DFT results

- SbS2 (C2/m): r²SCAN+D4 energy to create one sulfur vacancy on a crystal facet 0.16 eV
- TbSnGe(010) slab (Cmcm): RPBE adsorption energy of atomic hydrogen at the GGA-RPBE level -0.09 eV
- Zr3C2 (Fddd), (100) surface: r2SCAN surface formation energy 1.9 J m-2
- Cu6CdO8 (Fm-3m), (111) surface: r2SCAN DFT-r2SCAN adsorption energy of atomic oxygen 2.91 eV, adsorption energy of OH calculated with the r²SCAN functional 0.74 eV, r2SCAN adsorption energy of O relative to that of OH 2.16 eV
- Hf2TaC2 (C2/c): PBEsol atomic volume 14 Å³/atom
- Sr4CaO5 (I4/m), (110) surface: the study of adsorption in HSE06 (starting from r²SCAN's structures) DFT-HSE06 adsorption energy of atomic fluorine 0.051 eV
- Ni4PdPt3(112) slab (P4/mmm): r2SCAN non-dissociative H2 adsorption energy with the r2SCAN functional -0.23 eV
- LiU3O8 (Amm2): HSE06 calculated smallest direct gap 3.48 eV, density 8.34 g cm⁻³, formation energy with respect to competing phases 14 meV/atom
- Y2Rh2In(001) slab (Immm): r2SCAN surface formation energy 1.3 J m-2
- molybdenum(VI) oxide (MoO3) (Ama2): r²SCAN+U net magnetic moment μ 0.0 μB per atom
- Zr6PtSn(321) slab (Pm-3): r2SCAN workfunction 3.6 eV
- ThTiGe3 (P63/mmc), (11-20) surface: r2SCAN workfunction 4.4 eV
- HfTiCN (R3m): r²SCAN+rVV10 density 9.61 g cm⁻³, formation energy with respect to competing phases 53 meV/atom, E_coh 7.58 eV/atom, electronic DOS g(EF) 0.30 per eV per atom
- Sb(BF4)F4 (P21/c): r2SCAN compression modulus 7 GPa
- Sc6SeS5(10-1) slab (C2/m): r2SCAN workfunction 2.7 eV
- SbTe2 (C2/m): rev-vdW-DF2 net magnetic moment μ 0.0 μB per atom